Compound; Case; Method; Remark; Log10 of the uptake rate on H-terminated Si over that on SiO2 (150 °C); Log10 of the uptake rate on H-terminated Si over that on SiO2 (250 °C); Log10 of the uptake rate on H-terminated Si over that on SiO2 (350 °C)
Si(100)-(2×1), with one H on each dimer atom versus amorphous SiO2 with 4.1 OH per nm²; initial uptake of methoxo(methyl)bis(methylcyclopentadienyl)hafnium with no inhibitor, precursor at 10 Pa; transition-state theory on ωB97M-V//r²SCAN+rVV10 (no better than guessing on published processes); "r2SCAN+rVV10 missed its lab check on sticking probabilities; first steps on ideal surfaces, not a film's selectivity; one patch of a glass that a learned potential made; the reference surface relaxed to a lower form; the slab has a lower form; this approach missed its lab check on selectivity"; -16.2; -13.0; -10.4